formula  space group  case  theory  remark  result
rhombohedral BiSbSe2Te  R3m, no. 160  2D sheet, 2 layers  r2SCAN+D4  -  electron effective mass m* 0.11 mₑ
monoclinic Sn4Ge6S2Te5Se3  Pm, no. 6  -  MVS  doubtful: so small a gap may close between the k-points  theoretical VBM–CBM gap 0.0 eV
Ta3Cr  P4/mmm  (110) surface, 4.5 Å film  PBEsol  doubtful  density of states within about 0.2 eV of the Fermi energy 1.502 states/eV per atom
RuIr8  -  slab cut parallel to the (110) plane, about 12 Å thick ({100} on the underlying cubic axes)  HISS  -  theoretical VBM–CBM gap 0.0 eV
orthorhombic Ti2Pt3  Cmcm, no. 63  -  PBEsol  -  mean atomic volume 15 Å³ per atom
orthorhombic CoPTe(100)  Pca2_1, no. 29  8.7 Å film  PBEsol  -  workfunction 4.6 eV
tetragonal Co3CuAl2(110)  P4mm, no. 99  7.9 Å film  r2SCAN  -  workfunction 4.7 eV
tetragonal Au5Zn4Ge(110)  P4/mmm, no. 123  9.1 Å film  HISS  doubtful  density of states within about 0.2 eV of the Fermi energy 0.244 states/eV per atom
rhombohedral La2Rh(11-20)  R-3m, no. 166  10.6 Å film  r2SCAN  -  surface formation energy 0.9 J/m²
tetragonal CrPt5P  P4/mmm, no. 123  neutral vacant Cr site (Va_Cr), 28-atom cell  r2SCAN  -  density of states within about 0.4 eV of the Fermi energy 0.658 states/eV per atom; spin polarisation of the electronic states near the Fermi level 48.23 %; M_tot per cell 9.091 μ_B; maximum atom-resolved spin moment 3.281 μ_B
triclinic La3SbO3  P-1, no. 2  -  HSE06  -  theoretical largest E_g near the Fermi energy 1.327 eV; theoretical HOMO-LUMO energy gap ΔE_HL 1.327 eV
cubic Rb2AgNiF6(110)  Fm-3m, no. 225  5.9 Å film  r2SCAN  -  maximum atom-resolved spin moment 0.929 μ_B